Calculated properties

According to r2SCAN+rVV10, a neutral Si atom on C's site in (111) diamond surface with H coverage (slab model with a 0.88 nm² lateral cell) (remark: this method missed its lab check) has a segregation energy from layer 8 to the surface layer, negative if favorable of -1.65 eV, a segregation energy from layer 8 to the first subsurface layer (negative if favourable) of -1.35 eV, a segregation energy E(L3) − E(L8) of -0.47 eV and an energy of segregation from the 8th to the 4th atomic layer (negative when favoured) of -0.09 eV. According to r2SCAN+rVV10, a neutral C atom on As's site in clean GaAs(001)-c(4×4)β, strained by −3.0% in its plane (slab model with a 1.20 nm² lateral cell) (remark: this method missed its lab check) has a segregation energy from layer 8 to the surface layer, negative if favorable of 0.63 eV, a segregation energy from the eighth atomic layer to the second atomic layer (a fourfold site next to two anions) (negative if favourable) of 0.22 eV, a segregation energy from the eighth atomic layer to the second atomic layer (a threefold site next to one anion) (negative if favourable) of 0.35 eV, an energy of segregation from the 8th to the 4th atomic layer (negative when favoured) of -0.41 eV and a segregation energy to the sixth atomic layer, referenced to the eighth layer (negative if favorable) of 0.03 eV. According to HSE06-D3(BJ)//r2SCAN+rVV10, a neutral Al atom on Ge's site in Ge(111) surface with H termination (slab model with a 1.25 nm² lateral cell) (remark: r2SCAN+rVV10 missed its lab check) has a segregation energy from layer 8 to the surface layer, negative if favorable of 0.14 eV, a segregation energy from layer 8 to the first subsurface layer (negative if favourable) of 0.09 eV, a segregation energy E(L3) − E(L8) of 0.02 eV, an energy of segregation from the 8th to the 4th atomic layer (negative when favoured) of 0.03 eV and a ΔE_seg, L8 → L1 plus desorption of that site's H as ½ H₂ (negative if favourable) of 0.19 eV.